DFT results

According to ωB97X-D3(BJ), the initial complex formed between Ti(OH)₃I and H₂O in the gas phase before protolytic cleavage to Ti(OH)₄ and HI (singlet state) has a H-I internuclear distance for the bond formed in going from reactants to products of 2.77 Å and a H-I MBO (bond formed on reaction) of 0.04. According to ωB97X-D3(BJ), the addition reaction RuOF₄ + HI → Ru(OH)F₄I in the gas phase (remark: spin-contaminated) has a H···I distance for the cleaved bond in the product of 5.06 Å, a Mayer bond order of the broken H-I bond in the product of 0.00, a product Ru-I bond length (bond formed by the reaction) of 2.83 Å, a Mayer bond order (MBO) of the newly formed Ru–I bond in the product of 0.52, a product H-O bond length (bond formed by the reaction) of 0.97 Å and a Mayer bond order (MBO) of the newly formed H–O bond in the product of 0.92.